DFT results

Pd in Fm-3m, in shear on (111) along [-1-12], other stresses relaxed by r²SCAN (remark: a lower, probably false magnetic state was set aside; past the first instability in r2SCAN) => bond length d of the most stretched Pd–Pd pair at a shear strain of 10.5% 2.856 Å, bond length d of the most stretched Pd–Pd pair at a shear strain of 14% 2.901 Å, bond length d of the most stretched Pd–Pd pair at a shear strain of 17.5% 2.953 Å, bond length d of the most stretched Pd–Pd pair at a shear strain of 21% 3.010 Å, bond length d of the most stretched Pd–Pd pair at a shear strain of 21.9% 3.024 Å, bond length d of the most stretched Pd–Pd pair at a shear strain of 22.8% 3.038 Å
palladium monosilicide (PdSi) in Pnma, isostructural with MnP, axes chosen so that b < a < c, pulled parallel to [100], only the axial stress nonzero by r²SCAN => d(Pd–Pd) (most elongated Pd–Pd bond, tensile strain ε = 0%) 2.882 Å, d(Pd–Pd) (most elongated Pd–Pd bond, tensile strain ε = 1%) 2.907 Å, d(Pd–Pd) (most elongated Pd–Pd bond, tensile strain ε = 2.5%) 2.946 Å, d(Pd–Pd) (most elongated Pd–Pd bond, tensile strain ε = 5%) 3.011 Å, d(Pd–Pd) (most elongated Pd–Pd bond, tensile strain ε = 7.5%) 3.076 Å, d(Pd–Pd) (most elongated Pd–Pd bond, tensile strain ε = 10%) 3.142 Å